First-principles data

With r²SCAN+rVV10, we obtain for Li2TiCl6 (space group R-3) a m_e* (DOS) of 13 m₀, an effective DOS N_c (T = 300 K) of 1.2e+21 cm⁻³, an energy difference between the first and second conduction bands of 0.01 eV, a hole eff. mass of 1.6 m₀, a valence-band density-of-states effective mass of 3.5 m₀ and a valence band effective density of states N_v at 300 K of 1.6e+20 cm⁻³.